First-principles data

HgCuZr4 in P4/mmm, (101) surface plane, 9.3 Å film / DFT-PBE / mean nearest-neighbor separation 2.932 Å / distance between the top and bottom atomic planes of the slab 7.972 Å / shortest interatomic distance 2.848 Å
Cu5Ni in P4/mmm, (110) surface plane, 5.3 Å film / DFT-PBEsol / mean nearest-neighbor separation 2.461 Å / distance between the top and bottom atomic planes of the slab 3.506 Å / shortest interatomic distance 2.423 Å
Hf2Ta3 in C2/m, (001) surface, 8.7 Å film / DFT (LDA) / mean nearest-neighbor separation 2.744 Å / distance between the top and bottom atomic planes of the slab 7.187 Å / shortest interatomic distance 2.637 Å
RuIrO4 in P-421m, (100) surface, 8.9 Å film / DFT-r2SCAN / mean nearest-neighbor separation 1.929 Å / distance between the top and bottom atomic planes of the slab 8.628 Å / shortest interatomic distance 1.890 Å